Calculated properties

DFT (PBEsol) run on (11-20) N6 Ta5 surface [P6_3/mcm] finished: workfunction = 3.8 eV
r2SCAN+U run on Ga1 O9 V3 [C2/c] finished: computed E_gap = 2.9 eV
Meep, on r2SCAN with the gap of HSE06 run on Ca1 Mo5 O8 [P2_1/c] finished: flat-lens zone efficiency η under 633 nm illumination = 10.1 %
DFT (r2SCAN) run on Sb1 Sc1 Zr2 [I-4] finished: formation energy = -0.6 eV atom⁻¹
DFT (r2SCAN) run on Ti6TlBi [Pm-3] finished: formation energy = -0.1 eV atom⁻¹
DFT (r2SCAN) run on Mn1 Se4 Zr2 [C2/m] finished: magnetic moment = 0.0 μB per atom
DFT (PBEsol) run on (10-17) C3 Cr2 Ta2 surface [R-3m], nonmagnetic calculation finished: workfunction = 4.0 eV
mBJ run on B20 RuGe [P213] finished: computed difference between the lowest direct gap and the fundamental band gap in mBJ = 0.11 eV
r2SCAN+U run on Ca1 O2 V1 [C2/m] finished: V/N = 12 Å3/atom
r2SCAN+rVV10 run on Al1 As1 Se1 Zn1 [Pmn2_1] finished: density = 4.53 g/cm³, energy above the convex hull of competing phases = 2 meV atom⁻¹, E_coh = 3.51 eV atom⁻¹
hybrid DFT (HSE06) run on ZnSnF4 [P-1] finished: computed E_g (direct) = 4.11 eV
DFT (r2SCAN) run on Ca1 La1 Sn2 [Amm2] finished: K_0 = 51 GPa
r2SCAN+rVV10 run on (101) As2 In1 Te1 surface [P4/mmm] finished: specific surface energy = 0.1 J/m²
DFT (r2SCAN) run on Al4 Ga2 O9 [P-3c1], temperature: 300, grain: 1 finished: highest principal lattice thermal conductivity (LTC) at 300 K from an r2SCAN phonon BTE calculation = 17.59 W/m-K, isotope-pure κ_ph at T = 300 K, averaged over directions (BTE, r2SCAN) = 15.75 W/m-K, 4-phonon to total scattering rate ratio for heat-carrying modes (phonon BTE, r2SCAN, 300 K) = 3.3 %, mean free path above which phonons carry half of the heat at 300 K (Boltzmann transport, r²SCAN) = 80.9 nm, κ_lat along the a axis at 300 K from the phonon Boltzmann equation in r2SCAN = 14.53 W/m-K, b-axis lattice thermal conductivity at 300 K from the Boltzmann transport equation with r2SCAN = 14.53 W/m-K
r2SCAN+U run on (011) Ba1 Cu1 O4 surface [P-1] finished: specific surface energy = 0.3 J/m²
DFT (r2SCAN) run on B2 C2 La1 [P4/mbm] finished: K_0 = 169 GPa
r2SCAN, for the best-conducting or the mean polarisation run on CsMn(CN)3 [Fm-3m] finished: photon energy for an interband contribution of 1 to the imaginary permittivity (light polarized along the best-conducting direction or polarization-averaged) = 3.67 eV, energy of the first plasmon for the polarisation of highest conductivity or averaged over polarisations = 1.08 eV
DFT (r2SCAN) run on F4 Li2 V1 [Imma] finished: formation energy = -3.1 eV atom⁻¹
DFT (r2SCAN) run on (10-2) F6 K3 Tb1 surface [P2_1/c] (remark: 4f levels left out) finished: ionisation energy = 7.1 eV
HSEsol run on Zn2TeSe [P-4m2] finished: formation energy = -0.7 eV atom⁻¹
r2SCAN+U run on Nb3 O6 Ti1 [R-3] finished: V/N = 13 Å3/atom
r2SCAN+rVV10 run on zinc-blende AlP [F-43m] finished: density = 2.35 g/cm³, E_coh = 4.37 eV atom⁻¹ [expt.: density = 2.4 g/cm³ (cubic, 300 K), cohesive energy = 198 kcal/mol (zincblende)]
DFT (r2SCAN) run on (01-12) Co4 Fe3 Ge2 surface [P-3m1] finished: workfunction = 4.3 eV
r2SCAN+rVV10 run on Ga1 Na1 Te4 Zn2 [I-42m] finished: formation energy = -0.6 eV atom⁻¹